Calculated properties

Task: estimate the SevenNet-l3i5 (machine-learned potential) result for the strontium copper indium telluride SrCu3InTe4 (Ama2) (remark: without LO-TO splitting).
Answer: ω_max(Γ) 176 cm⁻¹

Task: estimate the r2SCAN+D3(BJ) result for W4Se5Te3 (P3m1).
Answer: average volume per atom 22 Å^3/atom

Q: What does LDA+SOC give for Hf2NbSe2Te4 (P3m1)?
A: The mean density of states in a window of roughly ±0.2 eV centred on E_F is 0.435 states/eV per atom.

Q: What does HSE06 give for SrCO3 (R32)?
A: The theoretical VBM–CBM gap is 6.4 eV.

Q: What does r2SCAN give for the titanium chromium niobium oxide TiCr2NbO8 (C222) (at 6 GPa)?
A: The magnetic moment is 0.4 Bohr magnetons per atom.

Task: estimate the AM05 result for the Ti-Ta-Ru compound Ti5TaRu6 (Cmmm) (-2% biaxial strain in the (100) plane).
Answer: mean density of states in a window of roughly ±0.4 eV centred on E_F 0.483 states/eV per atom

Q: What does PBEsol give for Nd2Co2Al (Immm) (at 20 GPa)?
A: The magnetic moment is 1.1 Bohr magnetons per atom.

Task: estimate the OFR2 result for Ni3In2Bi (P6/mmm) (+0.75% biaxial strain in the (0001) plane).
Answer: mean density of states in a window of roughly ±0.2 eV centred on E_F 0.717 states/eV per atom, E_strain 1.372 meV/atom and average in-plane stress (tensile positive) 1.641 GPa

Task: estimate the PBEsol result for the lead tin magnesium telluride PbSn2Mg2Te5 (I4mm).
Answer: ΔH_f -0.5 eV per atom

Q: What does HSE06 give for MgBeZn2Se4 (I-42m)?
A: The theoretical minimum direct band gap is 3.149 eV and the m_h* (harmonic average over directions) is 0.365 m_0.

Q: What does HSE06 give for the W-Ni compound WNi3 (Pm-3n)?
A: The lowest zone-center optical phonon frequency (negative if imaginary) is 112.5 cm⁻¹.

Q: What does PET-OMat-S (machine-learned potential) give for Ti5W3C2N2 (C2)?
A: The lowest zone-center optical phonon frequency (negative if imaginary) is 58.00 cm⁻¹.

Task: estimate the r2SCAN+SOC result for Zr4Au4AlGa3 (P-43m) (+3% uniaxial strain along [001], other dimensions held).
Answer: theoretical minimum direct band gap 0.611 eV

Q: What does HSE06 give for the vanadium molybdenum nitride VMoN2 (P-6m2)?
A: The ΔH_f is -0.8 eV per atom.

Task: estimate the TASK result for the titanium tantalum niobium carbide Ti2Ta2Nb2C3 (C2/m) (+0.75% uniaxial strain along [100]).
Answer: mean density of states in a window of roughly ±0.2 eV centred on E_F 0.463 states/eV per atom

Q: What does HSE06 give for RbLiSiF6 (P312)?
A: The theoretical minimum direct band gap is 9.352 eV.

Q: What does r2SCAN+D3(BJ) give for VSCl (C2/m) (-0.8% uniaxial strain along [010]) (remark: doubtful: the average over energy may be far from the value at the Fermi level itself, and can even change the other way)?
A: The mean density of states in a window of roughly ±0.2 eV centred on E_F is 0.574 states/eV per atom.

Q: What does PBEsol give for the La-Ir-Cu-Ga compound La2Ir3CuGa4 (P-4m2) (+2% biaxial strain in the (110) plane)?
A: The average volume per atom is 19 Å^3/atom.

Q: What does HSE06 give for the calcium lanthanum platinum silicide CaLaPt2Si4 (Amm2)?
A: The mean density of states in a window of roughly ±0.2 eV centred on E_F is 0.314 states/eV per atom.

Q: What does PET-OMAD-S (machine-learned potential) give for Pt2Ge2TeSe (P21) (-1% uniaxial strain along [010])?
A: The E_strain is 1.098 meV/atom and the uniaxial stress (+ tensile, − compressive) is -1.816 GPa.

Task: estimate the PBEsol result for the V-Cr compound V5Cr3 (P4/mmm) (+1% uniaxial strain along [110]).
Answer: mean density of states in a window of roughly ±0.2 eV centred on E_F 1.127 states/eV per atom, E_strain 0.321 meV/atom and uniaxial stress (+ tensile, − compressive) 0.719 GPa

Q: What does PBEsol give for Hf3Si3N8 (R3) (+3% biaxial strain in the (0001) plane)?
A: The theoretical VBM–CBM gap is 2.7 eV.

Q: What does r2SCAN+SOC give for Ga5Sb2AsTe3 (Pmm2) (remark: doubtful: it includes the strain energy of another functional's geometry)?
A: The ΔH_f is -0.3 eV per atom.

Task: estimate the r2SCAN result for the barium silver silicide BaAgSi6 (P4/mmm).
Answer: bulk modulus B_0 72 GPa